## CuBiS2 [R-3m, No. 166]
DFT-HSE06 results
calculated lowest direct band-gap energy E_dir: 2.413 eV
lab value: CuBiS2 (Pnma): band gap 1.65 eV

## Zr4Pd4SnGeSi2 [Pm, No. 6]
DFT-HSE06 results
calculated electronic band gap: 0.85 eV

## NiCu8 [I4/mmm, No. 139]
DFT-r2SCAN results
average DOS within approximately ±0.4 eV of the Fermi level: 0.357 states/eV per atom

## Ta7Ir [Pm-3, No. 200], neutral O in an interstitial position, cell size N_atoms = 32
vdW-DF3-opt1 results
average DOS within approximately ±0.4 eV of the Fermi level: 0.838 states/eV per atom

## Ta4SiSe8 [F-43m, No. 216], Sb substituting for Si, 1 out of 4
DFT-PBEsol results
average DOS within approximately ±0.4 eV of the Fermi level: 0.548 states/eV per atom

## HfAu4Zn3 [Cmmm, No. 65]
DFT-r2SCAN results
lattice parameter a: 6.766 Å
cell parameter along the b axis: 13.44 Å
c-axis lattice parameter: 2.911 Å
D_calc: 14.58 g/cc
average nearest-neighbour interatomic distance: 2.760 Å
mean nearest-neighbour (NN) distance of hafnium for a coordination number of 12: 2.960 Å

## CdZn7S8 [Pm], Al substituting for Zn (site 4 of 7), 1 in 14
DFT-HSE06 results
remark: doubtful: the run may have ended in a false, metastable or unconverged electronic or spin state
calculated max. energy gap near EF: 2.819 eV

## TaSi4C5 [P3m1], Sb substituting for Ta, 1 in 4
DFT-HSE06 results
average DOS within approximately ±0.4 eV of the Fermi level: 0.136 states/eV per atom

## IrCu, (100) film, about 11 Å thick ({111} on the underlying cubic axes)
HISS results
calculated electronic band gap: 0.00 eV

## Pt2AuCu3Pd2 [Fmmm, No. 69]
PET-OMAD-S (machine-learned potential) results
bulk modulus B0: 189 GPa

## Pb3Sn2Se2Te3(100) surface [C2/m, No. 12], 12.7 Å thick layer
SCAN+rVV10 results
calculated electronic band gap: 0.37 eV

## AuAsTe [Pca2_1, No. 29], atomically thin sheet, 1-layer
PET-MAD-S 1.6 (machine-learned potential) results
remark: doubtful: it includes the strain energy of another functional's geometry
E_form: 0.00 eV/atom

## Ni2Se3(10-11) surface [R-3c, No. 167], 10.0 Å thick layer
r2SCAN+rVV10 results
average DOS within approximately ±0.2 eV of the Fermi level: 0.547 states/eV per atom

## HfV3C4(11-20) surface [R-3m, No. 166], 6.0 Å thick layer
BLYP results
remark: doubtful: it includes the strain energy of another functional's geometry
E_surf: 2.44 J m-2

## Mg2Au3Ag3 [Immm]
DFT-PBEsol results
E_form: -0.27 eV/atom

## CaScSe2 [R-3m], (10-10) surface, 3.4 Å film
DFT (LDA) results
WF: 4.24 eV

## InSeS [P2_1/c, No. 14], Ga substituting for In, 1 out of 8
r2SCAN+D3(BJ) results
calculated max. energy gap near EF: 1.670 eV
calculated HOMO-LUMO gap: 1.670 eV

## YIr3 [C2/m], (100) surface, 4.3 Å film
DFT-HSE06 results
WF: 4.26 eV

## MgZn5O6 [P2], neutral Zn vacancy (site 2 of 3), 24-atom cell
DFT-HSE06 results
calculated max. energy gap near EF: 1.413 eV
calculated HOMO-LUMO gap: 0.954 eV
total spin moment per cell: 1.999 Bohr magnetons
maximum local spin moment: 0.419 Bohr magnetons

## Ga4Al3P3As4 [R3m, No. 160]
DFT-PBEsol results
bulk modulus B0: 77 GPa

## zinc aluminum selenide (ZnAl2Se4) [I-42m, No. 121], Mg substituting for Al, 1 out of 10
DFT-PBEsol results
energy of substitution: 0.68 eV

## Zr3TiSeTe7 [P3m1, No. 156], neutral vacant Te site (site 4 of 7), cell size N_atoms = 36
MS-PBEl results
average DOS within approximately ±0.4 eV of the Fermi level: 0.479 states/eV per atom

## Sc3P2(010) surface [Pnma, No. 62], 3.7 Å thick layer
DFT-r2SCAN results
average DOS within approximately ±0.2 eV of the Fermi level: 1.534 states/eV per atom

## CePd2Si2 [I4/mmm], (100) surface, 8.3 Å film
DFT (LDA) results
WF: 4.16 eV